First-principles data

According to r2SCAN+rVV10, the etch step *Zn + *OH + HF(g) → *Zn-F + H2O(g) (HF turning OH into H2O) on hydroxylated wurtzite ZnO(10-10), with 3.0 terminal OH, 3.0 bridging OH and 3.0 H2O per nm² (1.34 nm² supercell) (remark: charges from the smooth valence density) has a Bader charge of the reacting Zn atom at the transition state of 1.32 e, a Bader charge of the reacting O atom at the transition state of -1.35 e, a Bader charge of the reacting F atom at the transition state of -0.80 e and a Bader charge of the reacting H atom at the transition state of 0.69 e.